First-principles data

1. OH-terminated amorphous SiO2 (4.1 OH nm⁻²), O atom (bonded to C and Hf, and to Si of the surface) of intact adsorbed Hf(OMe)4, areal coverage of 0.69 per square nanometer: PBEsol ΔSCF on r2SCAN+rVV10 geometries (remark: its lab check passed, but had no case like this; one small patch, and a learned potential made the glass; the surface is metastable, as it has a lower form) O 1s BE (vs. E_vac of the adsorbate-free surface, one-point calibration to experiment) 538.09 eV, oxygen 1s core-electron binding energy shift (ΔCEBE) from the same level in the substrate -0.07 eV